Simulation summary

HfO2 (Pca21), interstitial O, charge +1, spin 1/2, about C1 symmetry by PBEsol on HSE06 geometries (remark: this charge is never the stable one; the electron may be partly the host's own) -> N↑ − N↓ summed over all Hf atoms 0.00 electrons, N↑ − N↓ summed over all O atoms 1.00 electrons